First-principles data

crystal	case	theory	remark	ΔE_ZPE (free gas + empty glass → pre-reactive complex) [eV]
vitreous ZnSnO3	reaction Sn-O + H2 → Sn-H + H-O of one molecule with one Sn-O bond, one reaction site selected for a low transition state, bond length 1.96 Å, 5 O on the attacked Sn, 2 Zn and 1 Sn on the leaving O, angles to that bond at O of 104° and 124°	r2SCAN+rVV10	a learned potential made the glass; the energy may include a settling of the glass	0.18